ScRu$_{2}$Sb (Fm$\bar{3}$m), gap: HSE06, wavelength: 365, period: 100, width: 30, height: 150 | PBEsol, with independent particles | index of refraction of the film at 365 nm: 3.13 | imaginary part of the film's refractive index at 365 nm: 2.33
NaAlO$_{2}$ (P6$_{3}$/mmc) | DFT (r2SCAN) | mass per unit volume: 3.61 g cm⁻³ | energy relative to the most stable decomposition products: 40 meV atom⁻¹ | E$_{coh}$: 5.36 eV per atom [experiment: NaAlO2 (β, Pna21): density 2.74 g/cm³]
Sm$_{3}$AlGeS$_{7}$ (P6$_{3}$) | hybrid DFT (HSE06) (remark: 4f moments left out) | net magnetization: 0.00 μ_B/atom
Pd2As (P-62m) | DFT (r2SCAN) | net magnetization: 0.00 μ_B/atom
Lu$_{2}$MgO$_{4}$ (Fd$\bar{3}$m) | DFT (r2SCAN) | elastic shear modulus: 73 GPa | Young's modulus E: 186 GPa
Cu$_{12}$ZnAl$_{2}$GeS$_{16}$(211) surface (I$\bar{4}$2m) | DFT (r2SCAN) | E$_{surf}$: 0.63 J/m²
Na$_{3}$Li$_{3}$ZnO$_{4}$ (P6$_{3}$mc) | DFT (r2SCAN) | enthalpy of formation: -1.61 eV per atom
VGa$_{3}$Sb$_{4}$ (P$\bar{4}$3m), start: r²SCAN | spin-polarised G0W0@r²SCAN (with r²SCAN+U's spin-orbit coupling added) | r2SCAN+G0W0 band gap with SOC: 0.87 eV | CBM spin splitting (G0W0+SOC, r²SCAN starting point): 0.00 eV | position of the lowest empty d state relative to the CBM from r²SCAN-based G₀W₀ with spin-orbit coupling: 0.08 eV
BeAl$_{2}$Se$_{4}$ (I$\bar{4}$2m) | r²SCAN+rVV10 | average volume per atom: 22.2 Å³/atom
Fe$_{3}$Co$_{2}$NiSi$_{2}$ (Amm2) | DFT (r2SCAN) | average volume per atom: 11.2 Å³/atom
Ag2ZnIn7 (I4/mmm), (103) surface | DFT (r2SCAN) | E$_{surf}$: 0.44 J/m²
Hf$_{2}$Ir$_{5}$InB$_{2}$ (P4/mbm) | DFT (r2SCAN) | net magnetization: 0.00 μ_B/atom
Ru7IrO16 (Immm) | DFT (r2SCAN) | ⟨ε$_{2}$^inter⟩ (λ = 800–2500 nm): 21.5 | mean absorption cross section per unit volume of a small sphere in water at wavelengths from 700 to 1350 nm: 8.8 μm² per μm³ | mean absorption cross section per unit volume of a small sphere in water at wavelengths from 400 to 700 nm: 20.4 μm² per μm³
Ru$_{2}$BeSi (Fm$\bar{3}$m), spin-orbit: if heavy | DFT (r2SCAN) | ω$_{ln}$: 22.3 meV | r2SCAN London penetration depth λ$_{L}$ in the clean limit, including any SOC correction: 29 nm | ξ$_{clean}$ (r²SCAN, incl. spin-orbit coupling correction, if any): 721 nm | relative spread of the superconducting gap over the Fermi surface (r2SCAN, with any SOC correction): 72 % | electron–phonon coupling constant times mean square phonon energy (r2SCAN, including any spin–orbit correction): 324 meV²
YHfTaB$_{6}$ (P6mm), spin-orbit: if heavy | the Boltzmann equation for a metal (on r²SCAN's electron-phonon coupling, with PBEsol's spin-orbit correction) | resistivity due to phonon scattering at 300 K, calculated with the r2SCAN functional and any correction for spin-orbit interaction: 11.30 μΩ·cm | electrical resistivity due to phonon scattering at 300 K in the direction of highest conductivity (r²SCAN plus any spin-orbit coupling correction): 9.81 μΩ·cm | resistivity anisotropy ρ$_{max}$/ρ$_{min}$ (r2SCAN, with any spin-orbit correction): 1.66 | electron λ$_{mfp}$ (300 K, r2SCAN, any SOC correction applied): 25.9 nm | τ$_{Drude}$(300 K): 30.9 fs | r2SCAN resistivity of a square wire of width 8 nm at 300 K, including any spin-orbit correction: 30.3 μΩ·cm
CmVO$_{4}$ (P2$_{1}$/c) | DFT (r2SCAN) | mass per unit volume: 7.60 g cm⁻³ | energy relative to the most stable decomposition products: 43 meV atom⁻¹ | E$_{coh}$: 6.43 eV per atom